DFT results

GaP3N6 in P-1 by r2SCAN+rVV10 → density 3.50 g/cm³, cohesive energy 4.80 eV/atom
Cu3CdSbS5 in P-4 by r2SCAN+rVV10 → density 4.81 g/cm³, energy above competing phases 32 meV/atom, cohesive energy 3.58 eV/atom, states at Fermi level 0.11 per eV per atom